Simulation summary

Q: What does r2SCAN give for B replacing C (B$_\text{C}$) in AlTa$_2$HfC$_2$ (P6$_3$/mmc) (1 in every 16 substituted)?
A: The substitutional energy is 0.66 eV.

Q: What does r²SCAN+SOC give for Sb substituting for Ge in Cu7Ge (Fm-3m) (1 in 4) (remark: doubtful)?
A: The substitutional energy is 0.59 eV.

Q: What does PBEsol give for Sb replacing Mg (Sb$_\text{Mg}$) in ZnMgSe$_2$ (I$\bar{4}$2d) (1 in every 8 substituted)?
A: The substitutional energy is 4.04 eV.

Q: What does OFR2 give for Cl replacing Te (Cl$_\text{Te}$) in Sc$_2$TeSe (P6$_3$/mmc) (1 in every 8 substituted) (remark: doubtful: it includes the strain energy of another functional's geometry)?
A: The substitutional energy is 0.41 eV.

Task: estimate the PBEsol result for Ga substituting for Ge (6-fold site) in Ni3Ge2 (P2/c) (1 in 12).
Answer: substitutional energy -0.23 eV

Task: estimate the PET-OMat-S (machine-learned potential) result for P replacing S (P$_\text{S}$) in Hg$_3$MgS$_4$ (P$\bar{4}$3m) (1 in every 32 substituted).
Answer: substitutional energy 1.39 eV

Task: estimate the rVV10 result for As replacing Se (As$_\text{Se}$) (site 3 of 3) in TiZr$_2$Se$_3$Te$_3$ (P3m1) (1 in every 12 substituted).
Answer: substitutional energy 1.59 eV

Task: estimate the r2SCAN result for Fe replacing Ir (Fe$_\text{Ir}$) (5-fold site) in Ir$_5$Ge$_7$ (I4mm) (1 in every 15 substituted).
Answer: substitutional energy 1.38 eV

Task: estimate the vdW-DF3-opt2 result for Si replacing In (Si$_\text{In}$) (site 1 of 4) in In$_4$Te$_2$SeS (R3m) (1 in every 16 substituted) (remark: doubtful: it includes the strain energy of another functional's geometry).
Answer: substitutional energy 1.40 eV

Task: estimate the PET-OMat-S (machine-learned potential) result for Hg substituting for Zn in Ag2ZnI4 (Pmn21) (1 in 4).
Answer: substitutional energy 0.90 eV

Task: estimate the PET-OMat-S (machine-learned potential) result for Au replacing Pd (Au$_\text{Pd}$) (12-fold site) in Pd$_5$YSi (P4/mmm) (1 in every 20 substituted).
Answer: substitutional energy 0.24 eV

Q: What does r²SCAN+D4 give for Cl substituting for Se (site 2 of 2) in InGa5Se2S4 (Cm) (1 in 6) (remark: doubtful: it includes the strain energy of another functional's geometry)?
A: The substitutional energy is 1.16 eV.

Q: What does PET-OMat-S (machine-learned potential) give for P replacing Se (P$_\text{Se}$) (site 3 of 4) in Cd$_5$MgSe$_4$Te$_2$ (P3m1) (1 in every 12 substituted)?
A: The substitutional energy is 1.53 eV.

Q: What does HSE06 give for P substituting for N in MgZr3N (Pm-3m) (1 in 8)?
A: The substitutional energy is 2.16 eV.

Q: What does PBEsol give for In replacing Au (In$_\text{Au}$) in AuMg$_3$ (P6$_3$cm) (1 in every 6 substituted)?
A: The substitutional energy is 1.35 eV.

Task: estimate the r2SCAN result for Sb replacing P (Sb$_\text{P}$) (next to 3 Nb and 3 Ta) in Nb$_4$Ta$_2$As$_3$P$_3$ (C2) (1 in every 9 substituted).
Answer: substitutional energy 2.53 eV

Task: estimate the PET-MAD-S 1.6 (machine-learned potential) result for Te replacing Sb (Te$_\text{Sb}$) in Ga$_5$As$_3$Sb$_2$ (Cm) (1 in every 6 substituted).
Answer: substitutional energy -0.14 eV

Task: estimate the MS1 result for Pd replacing Cu (Pd$_\text{Cu}$) in Al$_2$CuAg$_2$ (R3m) (1 in every 7 substituted) (remark: doubtful: it includes the strain energy of another functional's geometry).
Answer: substitutional energy -1.11 eV

Q: What does r²SCAN+rVV10 give for Co replacing Pt (Co$_\text{Pt}$) (site 4 of 4) in AuPt$_9$V$_2$ (P4/mmm) (1 in every 18 substituted) (remark: doubtful: it includes the strain energy of another functional's geometry)?
A: The substitutional energy is 0.37 eV.

Task: estimate the r2SCAN result for N substituting for S in TiNb3S6 (P6322) (1 in 24) (remark: doubtful: the run may have ended in a false, metastable or unconverged electronic or spin state).
Answer: substitutional energy 0.54 eV

Task: estimate the r²SCAN+D3(BJ) result for Sn substituting for P in PH4I (P4/nmm) (1 in 8).
Answer: substitutional energy 3.30 eV

Task: estimate the r²SCAN+rVV10 result for Ir substituting for Te (6-fold site) in Te4O9 (R-3) (1 in 16) (remark: doubtful).
Answer: substitutional energy 2.18 eV

Q: What does MS-PBEl give for Ta substituting for Zr in Zr2CuAl5 (Pbam) (1 in 8) (remark: doubtful: it includes the strain energy of another functional's geometry)?
A: The substitutional energy is 1.13 eV.

Q: What does PBEsol give for Si replacing Ga (Si$_\text{Ga}$) in GaZnIr$_2$ (Fm$\bar{3}$m) (1 in every 8 substituted)?
A: The substitutional energy is -0.89 eV.

Task: estimate the r2SCAN result for Cd replacing Ta (Cd$_\text{Ta}$) in SnTa$_3$ (Pm$\bar{3}$n) (1 in every 24 substituted).
Answer: substitutional energy 1.08 eV

Task: estimate the HSE06 result for In replacing Zr (In$_\text{Zr}$) in a sheet of PtZrSSe$_3$ (1 in every 6 substituted) (remark: doubtful: it includes the strain energy of another functional's geometry).
Answer: substitutional energy 4.04 eV

Task: estimate the r2SCAN result for Pb replacing Pd (Pb$_\text{Pd}$) (site 3 of 3) in Pd$_3$HfTe$_7$Se (P3m1) (1 in every 9 substituted) (remark: doubtful: it includes the strain energy of another functional's geometry).
Answer: substitutional energy 0.71 eV

Q: What does r2SCAN give for Hg replacing Al (Hg$_\text{Al}$) in AlZn$_2$Ca$_4$ (R$\bar{3}$m) (1 in every 4 substituted)?
A: The substitutional energy is -0.73 eV.

Task: estimate the HSE06 result for P replacing O (P$_\text{O}$) (next to 3 Mg and 1 Zn) in ZnMgO$_2$ (Pmc2$_1$) (1 in every 16 substituted) (remark: doubtful: it includes the strain energy of another functional's geometry).
Answer: substitutional energy 7.01 eV

Q: What does MS-PBEl give for Lu substituting for Sc in ScInTe3 (Cc) (1 in 6) (remark: doubtful: it includes the strain energy of another functional's geometry)?
A: The substitutional energy is -0.13 eV.

Q: What does vdW-DF2 give for a Rb dopant on a K site (site 2 of 2) in potassium calcium hafnium selenide (K₂CaHfSe₄) (P2/m, No. 10) (1 of 8 replaced) (remark: doubtful: it includes the strain energy of another functional's geometry)?
A: The substitutional energy is 0.26 eV.

Q: What does r2SCAN give for Bi substituting for Pb (site 3 of 4) in Pb8S6SeTe (P2/m) (1 in 16)?
A: The substitutional energy is 1.29 eV.